DFT results

Task: estimate the optB88-vdW result for hexagonal GeSb2Te4 (R-3m).
Answer: hole conductivity effective mass (directional harmonic mean) 0.065 m_0

Task: estimate the DFT-PBE result for monoclinic Al3Cu2AgO6 (#12) (-1.5% equibiaxial strain in (001)).
Answer: hole conductivity effective mass (directional harmonic mean) 1.366 m_0

Task: estimate the GLLB-SC result for tetragonal ordered Cd0.5Zn0.5S (#115) (+1% [110] uniaxial strain).
Answer: hole conductivity effective mass (directional harmonic mean) 0.398 m_0

Q: What does DFT (LDA) give for trigonal AlGaScN3 (#156) (shear strain of +5.4% between the [1-100] and [11-20] directions)?
A: The hole conductivity effective mass (directional harmonic mean) is 0.591 m_0.

Task: estimate the DFT (r2SCAN) result for monoclinic SnZrPb2S6 (#8) (remark: doubtful).
Answer: hole conductivity effective mass (directional harmonic mean) 0.826 m_0

Task: estimate the DFT-PBEsol result for rhombohedral InScY2N4 (#160).
Answer: hole conductivity effective mass (directional harmonic mean) 0.425 m_0, Voigt–Reuss–Hill shear modulus 107.8 GPa, E_Hill 269.7 GPa, C11 343.8 GPa and C12 108.3 GPa

Q: What does LDA+U give for tetragonal Cr2ZnO4 (#141)?
A: The hole conductivity effective mass (directional harmonic mean) is 2.048 m_0 and the largest atomic spin magnetic moment is 2.867 Bohr magnetons.

Task: estimate the DFT (r2SCAN) result for elpasolite (AlNaK2F6) (remark: doubtful).
Answer: hole conductivity effective mass (directional harmonic mean) 3.661 m_0

Q: What does DFT (r2SCAN) give for cubic MoNa2O4?
A: The hole conductivity effective mass (directional harmonic mean) is 7.066 m_0.

Q: What does DFT-PBE give for tetragonal SnPbCs2Cl6 (#83)?
A: The hole conductivity effective mass (directional harmonic mean) is 0.218 m_0.

Task: estimate the DFT-PBE result for orthorhombic PbSi2C3 (#44).
Answer: hole conductivity effective mass (directional harmonic mean) 0.841 m_0

Task: estimate the DFT-PBEsol result for M'-TaYO4 (+1% [010] uniaxial strain).
Answer: hole conductivity effective mass (directional harmonic mean) 2.232 m_0

Task: estimate the DFT-PBE result for cubic VAlCa2O6 (#225) (under 6 GPa) (remark: doubtful).
Answer: hole conductivity effective mass (directional harmonic mean) 1.062 m_0

Task: estimate the PBE+D3 result for trigonal Ga3P2As (#156).
Answer: hole conductivity effective mass (directional harmonic mean) 0.148 m_0

Task: estimate the DFT (LDA) result for trigonal ordered InSe0.75S0.25 (#156) (remark: doubtful: the gap is so narrow that the bands may be inverted).
Answer: hole conductivity effective mass (directional harmonic mean) 0.089 m_0

Q: What does DFT (r2SCAN) give for LaLuO3 (C2/m) (+2% uniaxial strain along [100], other dimensions held) (remark: doubtful)?
A: The hole conductivity effective mass (directional harmonic mean) is 2.199 m_0.